Crystal; Symmetry; Case; Theory; Remark; Result
GaAlBiSb; #9; under +1.5% shear between [001] and [010]; GGA-PBEsol; -; lowest optical phonon frequency at Γ (imaginary shown as negative) 41.14 cm^-1
CsRbAl2S4; C2; -; r2SCAN-L; -; "hole effective mass (harmonic mean over directions) 1.930 m₀; mixing enthalpy with respect to C2/c RbAlS2 and C2/c CsAlS2 4.243 meV/atom"
SrCuGe; P63/mmc; +0.8% biaxial strain in the (11-20) plane; HSE; without LO-TO splitting; top zone-centre optical mode 215 cm^-1
Rh3Zn2Sb; #164; uniaxial [11-20] strain of +1%; PET-OMat-S (machine-learned potential); -; V/N 15.0 Å³/atom
Bi2Sb2S3Se3; R3m; -; DFT-LDA; -; V/N 24.9 Å³/atom
BaLaPd2Sb2; #164; -; r²SCAN; -; bulk elastic modulus 68 GPa
AlGaTe3; Cc; -2% biaxial strain in the (100) plane; PET-OMat-S (machine-learned potential); -; V/N 32.2 Å³/atom
GaBiSe4; #65; -; GGA-PBEsol; -; average DOS within approximately ±0.2 eV of the Fermi level 0.815 states/eV per atom
Ti6SnTe2; #189; -; SCAN; -; magnetization M 0.19 μB/atom
V2NSb; P63/mmc; -; HSE; -; E_f -0.58 eV per atom
Ca2Li2SeTeF2; #99; -; r²SCAN; -; "lowest optical phonon frequency at Γ (imaginary shown as negative) 82.74 cm^-1; mean electronic dielectric constant ε_∞ 4.344; directionally averaged long-wavelength refractive index 2.084; birefringence n_∥ − n_⊥ relative to the optic axis -0.164"
Sr2PtO4; #74; -; PET-MAD-S 1.6 (machine-learned potential); -; lowest optical phonon frequency at Γ (imaginary shown as negative) 60.64 cm^-1